DFT results

When AlVO$_{4}$ (aluminum vanadate) (Fd$\bar{3}$m) is calculated with TM, the formation energy from the elements is -2.52 eV/atom. When CuGa2AsSe2 (Cmc21) is calculated with SG4 (remark: doubtful: it includes the strain energy of another functional's geometry), the formation energy from the elements is -0.29 eV/atom. We ran r2SCAN meta-GGA on Cu$_{4}$YLaO$_{8}$ (I$\bar{4}$) and found that its formation energy from the elements is -1.91 eV/atom. When Pd$_{2}$RuMg$_{3}$Ge$_{3}$ (P$\bar{6}$2m) is calculated with optB88-vdW (remark: doubtful: it includes the strain energy of another functional's geometry), the formation energy from the elements is -0.46 eV/atom. We ran DFT (PBEsol) on Ca$_{3}$Sr$_{2}$Ba$_{4}$ (C2/m) and found that its formation energy from the elements is 0.02 eV/atom. When AlZnZr$_{2}$ (Amm2) is calculated with BEEF-vdW (remark: doubtful: it includes the strain energy of another functional's geometry), the formation energy from the elements is -0.33 eV/atom. When Pt$_{2}$RhRu$_{3}$ (P3m1) is calculated with PET-MAD-S 1.6 (machine-learned potential), the formation energy from the elements is 0.00 eV/atom. When FeRuLaP$_{2}$ (I$\bar{4}$m2) is calculated with DFT (PBEsol), the formation energy from the elements is -1.06 eV/atom. We ran rSCAN on Au$_{3}$Sc (Pmmn) (remark: doubtful: it includes the strain energy of another functional's geometry) and found that its formation energy from the elements is -0.68 eV/atom. We ran DFT (PBEsol) on CrHf$_{2}$Si$_{2}$ (P4/mbm) and found that its formation energy from the elements is -0.68 eV/atom. We ran DFT (PBEsol) on ordered MnAl$_{1.5}$Ga$_{1.5}$ (C222) and found that its formation energy from the elements is -0.14 eV/atom. When GaRhCaSr (R3m) is calculated with r2SCAN meta-GGA, the formation energy from the elements is -0.53 eV/atom. When Hf$_{2}$MgO$_{5}$ (Cmcm) is calculated with SevenNet-0 (machine-learned potential), the formation energy from the elements is -3.36 eV/atom. We ran PET-MAD-S 1.6 (machine-learned potential) on Heusler TiPd2Sn (Fm-3m) and found that its formation energy from the elements is -0.61 eV/atom. When Mn$_{4}$GeS$_{8}$ (F$\bar{4}$3m) is calculated with HSE06 hybrid DFT (remark: doubtful: it includes the strain energy of another functional's geometry), the formation energy from the elements is -0.59 eV/atom. We ran PET-OMAD-S (machine-learned potential) on Au$_{8}$Nb (I4/mmm) and found that its formation energy from the elements is 0.00 eV/atom. When Ni$_{2}$Pt$_{3}$Co (Cmmm) is calculated with PET-OMat-S (machine-learned potential), the formation energy from the elements is -0.10 eV/atom. When Sc2Ag3Ga2 (Cmmm) is calculated with DFT (PBEsol), the formation energy from the elements is -0.37 eV/atom. When Pt$_{3}$Ti$_{2}$ (Cmcm) is calculated with PET-MAD-S 1.6 (machine-learned potential), the formation energy from the elements is -1.00 eV/atom. When Mo$_{3}$BaSe$_{3}$ (P6$_{3}$/m) is calculated with PET-OMAD-S (machine-learned potential), the formation energy from the elements is -0.86 eV/atom. When Rb4Al5In (Imm2) is calculated with SCAN+rVV10 (remark: doubtful: it includes the strain energy of another functional's geometry), the formation energy from the elements is -0.04 eV/atom. When Cs$_{4}$ClF$_{3}$ (Pm$\bar{3}$m) is calculated with DFT (PBEsol), the formation energy from the elements is -2.43 eV/atom. When Ti$_{2}$ScN$_{2}$ (Immm) is calculated with r2SCAN meta-GGA, the formation energy from the elements is -1.73 eV/atom. When Cu6Al (R-3m) is calculated with r2SCAN meta-GGA, the formation energy from the elements is -0.01 eV/atom. We ran OFR2 on TiNb3C2N2 (I4/mmm) (remark: doubtful: it includes the strain energy of another functional's geometry) and found that its formation energy from the elements is -1.13 eV/atom. When PbSn$_{2}$Si$_{3}$C$_{4}$Ge$_{2}$ (P1) is calculated with DFT (PBEsol), the formation energy from the elements is 0.62 eV/atom. When HfBaSe$_{3}$ (Cmcm) is calculated with r2SCAN meta-GGA, the formation energy from the elements is -1.84 eV/atom. Experiment gives CoSi (cubic, P213) a formation enthalpy of -100.5 kJ/mol. We ran r²SCAN+rVV10 on CoSi (cobalt monosilicide) (C2/m) (remark: doubtful: it includes the strain energy of another functional's geometry) and found that its formation energy from the elements is -0.39 eV/atom. We ran DFT (PBEsol) on BaPd2Al5 (Immm) and found that its formation energy from the elements is -0.62 eV/atom. We ran r²SCAN+rVV10 on Sc4Ge2O (I4/mmm) and found that its formation energy from the elements is -1.56 eV/atom. We ran DFT (PBEsol) on InHf$_{6}$N (R$\bar{3}$) and found that its formation energy from the elements is -0.54 eV/atom. We ran r2SCAN meta-GGA on Hf4CuAg3Ge8 (I-42m) and found that its formation energy from the elements is -0.30 eV/atom.